| compound | symmetry | method | result | lab value |
|---|---|---|---|---|
| CuCrTaS$_4$ | Imma, #74 | r²SCAN | Cu 3d orbital occupancy per atom 9.7; occupied Cu 3d band center relative to the Fermi level -2.83 eV; Cr 3d orbital occupancy per atom 4.7; occupied Cr 3d band center relative to the Fermi level -3.19 eV; Ta 5d orbital occupancy per atom 3.7; S 3p orbital occupancy per atom 4.7 | - |
| lead iodide | P6$_3$mc, #186 | r2SCAN shifted to the HSE06 gap + spin-orbit coupling | refractive index perpendicular to the c axis at 589 nm 3.09; index of refraction along c at a wavelength of 589 nm 2.82 | PbI2 (P-3m1): refractive index = 2.8 (at 589 nm, in the basal plane), refractive index = 2.13 (at 589 nm, along c) |